Calculated properties

Mg2CrNb2O8 in C2/c | DFT-r2SCAN | net spin moment: 0.31 μB/atom
Sc2OSe2 in Pnma | DFT-HSE06 | net spin moment: 0.00 μB/atom
beta-Nb2C in P-31m | DFT-r2SCAN | net spin moment: 0.00 μB/atom
CsSrBr3 in Pnma | DFT-r2SCAN | net spin moment: 0.00 μB/atom
NaBiS2 in R-3m | r2SCAN+rVV10 | net spin moment: 0.00 μB/atom
MgMnCr4O8 in F-43m | r2SCAN+U | net spin moment: 0.00 μB/atom
TaNbSe in P4/nmm | r2SCAN+rVV10 | net spin moment: 0.00 μB/atom
InAsS3 in Cmc2_1 | HSE06+D3 | net spin moment: 0.00 μB/atom
Na2O in Fm-3m | r2SCAN+U | net spin moment: 0.00 μB/atom
TiCu2P in I41/amd | DFT-r2SCAN | net spin moment: 0.00 μB/atom
Pd6Se in Pnma | DFT-r2SCAN | net spin moment: 0.00 μB/atom
hexagonal antiperovskite Ba3BiN | r2SCAN+rVV10 | net spin moment: 0.00 μB/atom
LiCuGa2S4 in I-4 | DFT-r2SCAN | net spin moment: 0.00 μB/atom
RaMn2As2 in I4/mmm | DFT-r2SCAN | net spin moment: 0.00 μB/atom
CuSbS in Pmn2_1 | DFT-r2SCAN | net spin moment: 0.00 μB/atom
Ca2LaSbO6 in P2_1/c | DFT-r2SCAN | net spin moment: 0.00 μB/atom
PrPa2O6 in P-3m1 | DFT-r2SCAN (remark: 4f moments left out; the magnetic order is undecided) | net spin moment: 0.11 μB/atom
Sc4Ir7Si6 in Im-3m | DFT-r2SCAN | net spin moment: 0.00 μB/atom
InGeTe3 in P-31m | r2SCAN+rVV10 | net spin moment: 0.00 μB/atom
PaSc3Os4 in Im-3m | DFT-r2SCAN | net spin moment: 0.00 μB/atom
CaPtF6 in R-3 | optB86b-vdW | net spin moment: 0.00 μB/atom
full-Heusler MgPd2Sb | DFT-PBEsol | net spin moment: 0.00 μB/atom
Sb2S3 in Pnma | HSE06+D3 | net spin moment: 0.00 μB/atom
Hf3InC2 MAX phase | DFT-r2SCAN | net spin moment: 0.00 μB/atom
PdV2O6 in P-1 | r2SCAN+U | net spin moment: 0.00 μB/atom
Ba4Nb2O9 in P-6 | DFT-r2SCAN | net spin moment: 0.00 μB/atom
Y12Fe5C15 in P-62m | DFT-r2SCAN | net spin moment: 0.00 μB/atom
TaNb2Mo2 in Cmcm | DFT-r2SCAN | net spin moment: 0.00 μB/atom
Sc4V2O9 in P-3c1 | r2SCAN+U | net spin moment: 0.00 μB/atom
MnRh2O4 in Fd-3m | r2SCAN+U | net spin moment: 0.00 μB/atom
Ca13Pr2 in P-1 | DFT-r2SCAN (remark: 4f moments left out) | net spin moment: 0.00 μB/atom
La6Ir3Sn in P2_1/m | DFT-r2SCAN | net spin moment: 0.00 μB/atom